First-principles data

gaseous PdF3, name: palladium trifluoride; PBE0-D3(BJ)//ωB97X-D3(BJ) (remark: not checked against measurements; the double hybrid and the other functionals disagree); vertical ionization energy: 12.43 eV
gaseous MnBr(CO)3, name: bromotricarbonylmanganese; B2GP-PLYP-D3(BJ)//ωB97X-D3(BJ) (remark: not checked against measurements; the double hybrid and the other functionals disagree); vertical ionization energy: 9.88 eV
gaseous AuMe(PF3), name: methyl(trifluorophosphine)gold; PBE0-D3(BJ)//ωB97X-D3(BJ) (remark: not checked against measurements); vertical ionization energy: 9.43 eV; adiabatic ionization energy: 9.00 eV; electron affinity (adiabatic): 0.57 eV; first VDE of the corresponding monoanion: 3.13 eV
gaseous NbBr, name: niobium monobromide; ωB97M-V//ωB97X-D3(BJ) (remark: not checked against measurements); vertical ionization energy: 7.22 eV; adiabatic ionization energy: 7.12 eV; EA_v: 0.98 eV
gaseous WO(NH2)2, name: diamidooxotungsten; CCSD(T)//ωB97X-D3(BJ) (remark: not checked against measurements); vertical ionization energy: 7.12 eV; adiabatic ionization energy: 7.12 eV; electron affinity (adiabatic): 0.60 eV; first VDE of the corresponding monoanion: 1.29 eV
gaseous W(CO)2, name: dicarbonyltungsten; ωB97M-V//ωB97X-D3(BJ) (remark: not checked against measurements); vertical ionization energy: 7.41 eV
gaseous SiMe(SiH3), name: methyl(silyl)silicon; PBE0-D3(BJ)//ωB97X-D3(BJ) (remark: not checked against measurements); vertical ionization energy: 8.06 eV; adiabatic ionization energy: 7.53 eV; EA_v: 1.22 eV; electron affinity (adiabatic): 1.42 eV; first VDE of the corresponding monoanion: 1.52 eV
gaseous Hf(NMe2)(OMe), name: (dimethylamido)(methoxo)hafnium; CCSD(T)//ωB97X-D3(BJ) (remark: not checked against measurements); vertical ionization energy: 6.38 eV; adiabatic ionization energy: 6.07 eV
gaseous Zr(OH)4, name: tetrahydroxozirconium; PBE0-D3(BJ)//ωB97X-D3(BJ) (remark: not checked against measurements); vertical ionization energy: 10.51 eV; adiabatic ionization energy: 10.09 eV
gaseous SiOI, name: iodooxosilicon; CCSD(T)//ωB97X-D3(BJ) (remark: not checked against measurements); vertical ionization energy: 9.28 eV; EA_v: 2.72 eV; electron affinity (adiabatic): 3.36 eV; first VDE of the corresponding monoanion: 3.59 eV
gaseous HfClBr2, name: dibromochlorohafnium; r2SCAN-D4//ωB97X-D3(BJ) (remark: not checked against measurements); vertical ionization energy: 7.93 eV; adiabatic ionization energy: 7.64 eV; EA_v: 1.11 eV; electron affinity (adiabatic): 1.13 eV; first VDE of the corresponding monoanion: 1.24 eV
gaseous MoO(NMe2)2, name: bis(dimethylamido)oxomolybdenum; PBE0-D3(BJ)//ωB97X-D3(BJ) (remark: not checked against measurements); vertical ionization energy: 6.08 eV; adiabatic ionization energy: 6.06 eV; electron affinity (adiabatic): 0.69 eV; first VDE of the corresponding monoanion: 0.79 eV